gas-phase DEA pathway from BCl(NH<sub>2</sub>)<sub>2</sub> to the fragment anion NH<sub>2</sub>⁻ and its neutral counterpart BCl(NH<sub>2</sub>) by r2SCAN-D4//ωB97X-D3(BJ) (remark: not checked against measurements) -> thermodynamic threshold (T = 0 K) 4.64 eV
P42/nmc-phase HfO<sub>2</sub> with 3.12% Si cation substitution and uncompensated vacancies on 1.56% of the O sites, fully relaxed Hf<sub>31</sub>SiO<sub>63</sub> supercell, one special quasi-random structure by LDA (remark: the same calculation in r2SCAN+rVV10 missed its lab check; the cell is held, and may deform if free; linear only in small fields; functionals disagree widely) -> mean static relative permittivity at constant strain 42.0, ε<sub>min</sub>^S (static, smallest principal value) 21.3, intermediate principal low-frequency dielectric constant at constant strain, ionic plus electronic 50.1, largest principal static dielectric constant at fixed strain 54.6
ordered Hf<sub>0.5</sub>Zr<sub>0.5</sub>O<sub>2</sub> in Pc, interstitial N, polar orthorhombic phase, Hf and Zr in alternate (001) planes, charge -2, spin 1/2, about C1 symmetry, nucleus: O with 2 Zr at 2.03 to 2.61 Å and 2 Hf at 2.08 to 2.15 Å, 2.55 Å from the atom with the most spin by HSE06 (remark: this charge is never the stable one) -> ¹⁷O HFC principal value A<sub>ii</sub> (lowest in magnitude) -7.42 MHz, principal component of A(¹⁷O) with the second-largest magnitude -7.63 MHz, ¹⁷O principal hyperfine coupling constant (largest in magnitude) -19.6 MHz, core correction A<sub>1c</sub> to the ¹⁷O Fermi-contact hyperfine coupling 2.97 MHz
AsH<sub>3</sub> on clean Pt(111), non-dissociative adsorption, θ = 0.94 nm⁻² by r2SCAN+rVV10 (remark: at best metastable, as a reacted form is lower in r2SCAN+rVV10) -> d<sub>min</sub>(As_ads-Pt_surf) 2.33 angstrom, largest change in arsenic-hydrogen bond length on adsorption -0.016 angstrom
beta-gallia, Ga self-interstitial, charge +3, on the Ga site with 6 O at 1.94 to 2.08 Å, atom: O with 4 Ga at 1.87 to 2.18 Å, 1.9 Å from the defect by r2SCAN -> ground-state Bader charge of O -1.31 e, Δq<sub>Bader</sub>(O) relative to the pristine bulk 0.00 e
2H-WS2 in P63/mmc, H on S's site by r2SCAN+rVV10 with HSE06 band edges (remark: this method missed its lab check) -> highest stable charge state 1 e, lowest thermodynamically stable charge state -1 e
amorphous In-Ga-Zn oxide (In:Ga:Zn = 2:1:2), Zn atom (bonded to 4 O; to 5 O without the defect; 3.85 Å from the defect) at an O vacancy holding one H (charge -1; as H on metal; the missing O was bonded to 2 In and 2 Zn; nearest metals In at 2.2 Å, In at 2.2 Å, Zn at 2.5 Å, Zn at 2.9 Å and Zn at 3.0 Å) by r2SCAN (remark: such values missed their lab check; a learned potential made the glass; it may ionize in a larger cell; metals trap two of the electrons, and in HSE06 such forms are almost never as stable as charge +1; includes a lasting rearrangement of the glass) -> ⁶⁷Zn quadrupole coupling C_Q (eQV_zz/h) 32.9 MHz, asymmetry parameter of the nuclear quadrupole interaction 0.69
hydroxylated α-Al2O3(0001), with 15.3 bridging OH per nm², reaction O-H* + MgCp2 → O-Mg(C5H5)* + CpH (first ligand exchange), 1.37 nm² cell by ωB97M-V//r2SCAN+rVV10 (remark: not checked against measurements) -> precursor-state adsorption energy before reaction (negative = bound) -1.11 eV, energy change on going from the separated reactants to the separated products -0.34 eV, energy of the separated products relative to the separated reactants, at the best site found -1.39 eV, reaction energy from separated reactants to adsorbed products, before desorption -0.98 eV, desorption energy of the gas-phase product 0.64 eV